monoclinic MnCo$_3$B$_4$ in P2$_1$/m, no. 11 / r2SCAN / formation energy -0.3 eV/atom